Calculated properties

compound & symmetry & system & method & remark & result \\
\hline
LaO6RbSrTe & #216 & -0.8% (111) biaxial strain & PBE & doubtful: the cells may differ in a second way, such as a distortion that only some of them made, so their differences needn't come from the stated change & cell length a 8.674 Å; density 5.456 g/cm3; average distance from each atom to its closest neighbor 2.180 Å; shortest O nearest-neighbour distance 1.963 Å; distance from oxygen to the furthest atom in its first coordination sphere 1.968 Å; εzz (z normal to the (111) plane) 3.341 % \\
CInMgZr & #187 & - & r²SCAN & - & DOS within ~0.2 eV of EF 0.295 states/eV per atom \\
BiSbY2 & #166 & - & PBEsol & - & calculated band-gap energy 0.00 eV \\
zinc-blende hafnium monocarbide & #216 & +1.2% strain applied along the [111] axis & PBEsol & - & strain energy 1.045 meV/atom; applied uniaxial stress (σ > 0 for tension) 1.873 GPa \\